r²SCAN-D4//ωB97X-D3(BJ) gives cleavage of the SiCl(C₂H₄)–Cl bond in gas-phase SiCl₂(C₂H₄) (remark: not checked against measurements) a bond dissociation energy at 0 K of 4.53 eV.
B2GP-PLYP-D3(BJ)//ωB97X-D3(BJ) gives cleavage of the MoO₂(NH₂)–Cl bond in gas-phase MoO₂Cl(NH₂) (remark: not checked against measurements) a bond dissociation energy at 0 K of 4.42 eV.
r²SCAN-D4//ωB97X-D3(BJ) gives the gas-phase dissociation Ti(C5Me5) → Ti + C5Me5 (remark: not checked against measurements; a ground state's spin is unsure) a bond dissociation energy at 0 K of 3.83 eV.
r²SCAN-D4//ωB97X-D3(BJ) predicts that cleavage of the CrF₄–O bond in gas-phase CrOF₄ (remark: not checked against measurements; the double hybrid and the other functionals disagree) has a bond dissociation energy at 0 K of 2.68 eV.
B2GP-PLYP-D3(BJ)//ωB97X-D3(BJ) predicts that the gas-phase dissociation GeFI2 → GeI2 + F (remark: not checked against measurements) has a bond dissociation energy at 0 K of 3.42 eV.
ωB97M-V//ωB97X-D3(BJ) predicts that the gas-phase dissociation TiBr → Ti + Br (remark: not checked against measurements; includes a large, rough spin-orbit shift; a ground state's spin is unsure) has a bond dissociation energy at 0 K of 3.61 eV.
B2GP-PLYP-D3(BJ)//ωB97X-D3(BJ) predicts that the gas-phase dissociation Sn(OH)(OiPr) → Sn(OiPr) + OH (remark: not checked against measurements) has a bond dissociation energy at 0 K of 4.08 eV.
r²SCAN-D4//ωB97X-D3(BJ) gives cleavage of the BBr–I bond in gas-phase BBrI (remark: not checked against measurements) a bond dissociation energy at 0 K of 2.40 eV.
PBE0-D3(BJ)//ωB97X-D3(BJ) gives cleavage of the Zr(SiCl₃)Cl₂–Cl bond in gas-phase Zr(SiCl₃)Cl₃ (remark: not checked against measurements) a bond dissociation energy at 0 K of 4.53 eV.
r²SCAN-D4//ωB97X-D3(BJ) predicts that cleavage of the GeF₂(NH₂)–F bond in gas-phase GeF₃(NH₂) (remark: not checked against measurements) has a bond dissociation energy at 0 K of 5.21 eV.
r²SCAN-D4//ωB97X-D3(BJ) predicts that cleavage of the RhClBr–Br bond in gas-phase RhClBr₂ (remark: not checked against measurements; a ground state's spin is unsure) has a bond dissociation energy at 0 K of 1.96 eV.
CCSD(T)//ωB97X-D3(BJ) gives the gas-phase dissociation Pb(OH)2 → Pb(OH) + OH (remark: not checked against measurements) a bond dissociation energy at 0 K of 3.44 eV.
PBE0-D3(BJ)//ωB97X-D3(BJ) predicts that the gas-phase dissociation Ti(iPr)Cl3 → TiCl3 + iPr (remark: not checked against measurements) has a bond dissociation energy at 0 K of 1.92 eV.
B2GP-PLYP-D3(BJ)//ωB97X-D3(BJ) gives the gas-phase dissociation GaMe2(CH2Ph) → GaMe2 + CH2Ph (remark: not checked against measurements; spin-contaminated) a bond dissociation energy at 0 K of 2.91 eV.
B2GP-PLYP-D3(BJ)//ωB97X-D3(BJ) gives the gas-phase dissociation InMe(CF3) → In(CF3) + CH3 (remark: not checked against measurements) a bond dissociation energy at 0 K of 0.84 eV.
r²SCAN-D4//ωB97X-D3(BJ) predicts that cleavage of the IrF₄–F bond in gas-phase IrF₅ (remark: not checked against measurements; includes a large, rough spin-orbit shift) has a bond dissociation energy at 0 K of 2.18 eV.
ωB97M-V//ωB97X-D3(BJ) predicts that the gas-phase dissociation Hf(MeCp)(NMe2)3 → Hf(MeCp)(NMe2)2 + NMe2 (remark: not checked against measurements) has a bond dissociation energy at 0 K of 3.93 eV.
ωB97M-V//ωB97X-D3(BJ) gives HfCl(OH)₂(g) dissociating to HfCl(OH)(g) and OH(g) (remark: not checked against measurements; the spin-orbit correction may lower a closed shell slightly too much) a bond dissociation energy at 0 K of 5.44 eV.
CCSD(T)//ωB97X-D3(BJ) predicts that cleavage of the CoH₂–Cl bond in gas-phase CoH₂Cl (remark: not checked against measurements; some of this molecule's thresholds have a large triples correction; a ground state's spin is unsure; a species has a lower, rearranged form) has a bond dissociation energy at 0 K of 2.61 eV.
PBE0-D3(BJ)//ωB97X-D3(BJ) gives Si(SiH₃)(g) dissociating to Si(g) and SiH₃(g) (remark: not checked against measurements) a bond dissociation energy at 0 K of 2.51 eV.
PBE0-D3(BJ)//ωB97X-D3(BJ) predicts that the gas-phase dissociation MoCp2Br2 → MoCp2Br + Br (remark: not checked against measurements) has a bond dissociation energy at 0 K of 2.38 eV.
ωB97M-V//ωB97X-D3(BJ) gives the gas-phase dissociation SiBr(OMe)2 → Si(OMe)2 + Br (remark: not checked against measurements) a bond dissociation energy at 0 K of 1.84 eV.
ωB97M-V//ωB97X-D3(BJ) predicts that cleavage of the GaH(AsH₃)–H bond in gas-phase GaH₂(AsH₃) (remark: not checked against measurements) has a bond dissociation energy at 0 K of 1.76 eV.
PBE0-D3(BJ)//ωB97X-D3(BJ) gives the gas-phase dissociation IrCp(CO)(NCMe) → Ir(CO)(NCMe) + Cp (NCMe: acetonitrile) (remark: not checked against measurements) a bond dissociation energy at 0 K of 3.13 eV.
B2GP-PLYP-D3(BJ)//ωB97X-D3(BJ) gives cleavage of the ZrClI–Cl bond in gas-phase ZrCl₂I (remark: not checked against measurements) a bond dissociation energy at 0 K of 5.26 eV.
ωB97M-V//ωB97X-D3(BJ) gives the gas-phase dissociation ZnH(CF3) → ZnH + CF3 (remark: not checked against measurements) a bond dissociation energy at 0 K of 3.22 eV.
CCSD(T)//ωB97X-D3(BJ) gives SiF₃(NH₂)(g) dissociating to SiF₃(g) and NH₂(g) (remark: not checked against measurements) a bond dissociation energy at 0 K of 5.12 eV.
r²SCAN-D4//ωB97X-D3(BJ) predicts that the gas-phase dissociation NH2Br → NH2 + Br (remark: not checked against measurements) has a bond dissociation energy at 0 K of 2.06 eV.
PBE0-D3(BJ)//ωB97X-D3(BJ) gives cleavage of the SiH₂–H bond in gas-phase SiH₃ (remark: not checked against measurements) a bond dissociation energy at 0 K of 3.03 eV.
ωB97M-V//ωB97X-D3(BJ) predicts that the gas-phase dissociation SiMe2(OEt)2 → SiMe2(OEt) + OEt (remark: not checked against measurements; a structure keeps a stray imaginary mode) has a bond dissociation energy at 0 K of 5.20 eV.
B2GP-PLYP-D3(BJ)//ωB97X-D3(BJ) predicts that the gas-phase dissociation HNiPr2 → NHiPr + iPr (parent molecule: diisopropylamine) (remark: not checked against measurements) has a bond dissociation energy at 0 K of 3.33 eV.
PBE0-D3(BJ)//ωB97X-D3(BJ) predicts that cleavage of the InFCl–Cl bond in gas-phase InFCl₂ (remark: not checked against measurements) has a bond dissociation energy at 0 K of 3.56 eV.